First-principles data

Crystal; Symmetry; Method; Result
SrAcAgTe₃; P2₁/m, #11; r2SCAN+rVV10; "field gradient Vzz (Ag) 2.44 ×10²¹ V/m²; field gradient's asymmetry (Ag) 0.07; field gradient Vzz (Sr) -2.11 ×10²¹ V/m²; field gradient's asymmetry (Sr) 0.49; quadrupole coupling size (Sr) 15.6 MHz; highest NQR line (Sr) 2.54 MHz"
SrHg2In2; I4/mmm; r2SCAN; "field gradient Vzz (Sr) 2.55 ×10²¹ V/m²; field gradient's asymmetry (Sr) 0.00; quadrupole coupling size (Sr) 18.8 MHz; highest NQR line (Sr) 3.13 MHz; field gradient Vzz (In) -6.43 ×10²¹ V/m²; field gradient's asymmetry (In) 0.00"
Sc₅CSe₂; Pbam, #55; r2SCAN; "field gradient Vzz (C) 0.40 ×10²¹ V/m²; field gradient's asymmetry (C) 0.14; field gradient Vzz (Se) -7.43 ×10²¹ V/m²; field gradient's asymmetry (Se) 0.71"
Zr3RhIrIn3; P-6; r2SCAN; "field gradient Vzz (Zr) 9.16 ×10²¹ V/m²; field gradient's asymmetry (Zr) 0.21; quadrupole coupling size (Zr) 39.0 MHz; highest NQR line (Zr) 11.6 MHz; field gradient Vzz (Rh) 11.2 ×10²¹ V/m²; field gradient's asymmetry (Rh) 0.00"
Sc₃Ag₂Ga₄; C2/m, #12; r2SCAN; "field gradient Vzz (Ag) 13.0 ×10²¹ V/m²; field gradient's asymmetry (Ag) 0.03"
Sr₂Au₄In₂Ga; I4/mmm, #139; r2SCAN; "field gradient Vzz (In) 3.03 ×10²¹ V/m²; field gradient's asymmetry (In) 0.00; quadrupole coupling size (In) 56.5 MHz; highest NQR line (In) 9.42 MHz; field gradient Vzz (Ga) 8.23 ×10²¹ V/m²; field gradient's asymmetry (Ga) 0.00"
CuAgAu2; P4/mmm; r2SCAN; "field gradient Vzz (Cu) -0.75 ×10²¹ V/m²; field gradient's asymmetry (Cu) 0.00; quadrupole coupling size (Cu) 3.98 MHz; highest NQR line (Cu) 1.99 MHz; field gradient Vzz (Ag) -2.26 ×10²¹ V/m²; field gradient's asymmetry (Ag) 0.00"
Ca₂MgIn₂; C2/m, #12; r2SCAN; "field gradient Vzz (Mg) 0.92 ×10²¹ V/m²; field gradient's asymmetry (Mg) 0.60; quadrupole coupling size (Mg) 4.45 MHz; highest NQR line (Mg) 1.26 MHz"
Y₃ScAs₄; P2/c, #13; r2SCAN; "field gradient Vzz (Sc) -0.05 ×10²¹ V/m²; field gradient's asymmetry (Sc) 0.00; quadrupole coupling size (Sc) 0.249 MHz; highest NQR line (Sc) 0.053 MHz"
CsCuAlF₆; Imma, #74; r2SCAN+U; "field gradient Vzz (Cs) 3.97 ×10²¹ V/m²; field gradient's asymmetry (Cs) 0.14; quadrupole coupling size (Cs) 0.329 MHz; highest NQR line (Cs) 0.070 MHz; field gradient Vzz (Cu) 30.3 ×10²¹ V/m²; field gradient's asymmetry (Cu) 0.04"
CdF₂·2H₂O; C2/m, #12; r2SCAN+rVV10; "field gradient Vzz (Cd) 6.24 ×10²¹ V/m²; field gradient's asymmetry (Cd) 0.95; field gradient Vzz (O) -14.9 ×10²¹ V/m²; field gradient's asymmetry (O) 0.58; quadrupole coupling size (O) 9.24 MHz; highest NQR line (O) 2.62 MHz"
Y₄ScRh₅; P4/mmm, #123; r2SCAN; "field gradient Vzz (Sc) 0.47 ×10²¹ V/m²; field gradient's asymmetry (Sc) 0.00; quadrupole coupling size (Sc) 2.49 MHz; highest NQR line (Sc) 0.534 MHz"